DFT results

Compound  System  Method  Remark  Surface-normal component of the infrared intensity per cell [km/mol]
α-cristobalite SiO2(101) with 4.9 single silanols per nm²  band of the rock of CH3 bonded to Si (mixed with the antisymmetric Si-C stretch of CH3 bonded to Si; the 3rd highest in wavenumber of 3 such; 2 modes per cell) at the reacting site before the step O-SiMe3* + HfCl4 → O-HfCl3* + SiMe3Cl (earlier: SiMe3(NMe2) binds at O-H and loses NMe2 as HNMe2), 1.6 nm² cell  rev-vdW-DF2  not checked against measurements; less sure, as it couples to atoms that were held  0.4